Calculated properties

1. ordered Si0.5Ge0.5 [P63/mmc], +2.4% strain applied along the [11-20] axis: PBEsol energy relative to the unstrained cell 5.302 meV/atom, uniaxial stress, positive in tension 3.294 GPa